Within r²SCAN, monoclinic Al2Si2O7 (P21/m) is found to have a hole effective mass (harmonic mean over directions) of 1.945 m_e.
trigonal TiN2O6F2 (P-3m1) was studied in r2SCAN+D3(BJ) (remark: doubtful), where its hole effective mass (harmonic mean over directions) equals 2.137 m_e.